{"formula": "cobalt gold nitride Co₁₅Au₅N₄", "sg": "P3̄m1", "xc": "r2SCAN", "heat of formation [eV per atom]": 0.07}